DFT results

According to DD-PBE0 on HSE06 geometries, a defect pair of the boron vacancy and silicon at the boron position (V<sub>B</sub>–Si<sub>B</sub>) in h-boron nitride (at the measured lattice, charge -3, spin 1/2, about C1 symmetry) has a total spin population on the B atoms of 0.16 electrons, a total spin population on the N atoms of 0.28 electrons and a total spin population on the Si atoms of 0.55 electrons.
According to PBEsol on HSE06 geometries, a defect pair of phosphorus at the silicon position and boron at the silicon position (P<sub>Si</sub>–B<sub>Si</sub>) in HfSiO<sub>4</sub> (hafnium orthosilicate) (No. 141) (charge +1, spin 1/2, about Cs symmetry) has a total spin population on the B atoms of -0.01 electrons, a total spin population on the Hf atoms of -0.02 electrons, a total spin population on the O atoms of 1.04 electrons, a total spin population on the P atoms of 0.00 electrons and a total spin population on the Si atoms of 0.00 electrons.